Computed values

(001) Cu₅Pt₆Sb surface [Immm, No. 71], film 5.9 angstroms in thickness; PBEsol; work function φ 5.3 eV
RuPdGeSi [Pmn21], (010) surface, 11.3 Å film; BLYP; work function φ 4.2 eV
(010) Al₂NiRu₂Nb surface [Amm2, No. 38], film 4.2 angstroms in thickness; vdW-DF3-opt1; work function φ 4.8 eV
(001) VMg₄O₅ surface [I4/m, No. 87], film 6.4 angstroms in thickness; PBEsol (remark: not the ground state); work function φ 2.2 eV
(11-20) PtTbP surface [P-6m2, No. 187], film 4.1 angstroms in thickness; PBEsol; work function φ 4.0 eV
(10-10) Ni₈Co₃Fe surface [P-31m, No. 162], film 3.7 angstroms in thickness; r²SCAN; work function φ 4.2 eV
(111) BiCs₂F₆ surface [Fm-3m, No. 225], film 21.5 angstroms in thickness; PBEsol; work function φ 5.6 eV
Ta₂Zr₃C₅, (100) film, around 14 Å thick, {211} surface in the parent cubic setting; LDA; work function φ 4.8 eV
Ni₆Sc₂Si, (0001) film, thickness t ≈ 11 Å (ordered-cell indices); HISS; work function φ 4.3 eV
(110) Al₃CuAg₄ surface [P2/m, No. 10], film 7.4 angstroms in thickness; r2SCAN+D4+SOC; work function φ 4.6 eV
(010) CoHfSi surface [Pnma, No. 62], film 9.5 angstroms in thickness; PBEsol; work function φ 4.5 eV
(010) Sn₂Pd₂La surface [C2/m, No. 12], film 10.2 angstroms in thickness; HSE06; work function φ 3.8 eV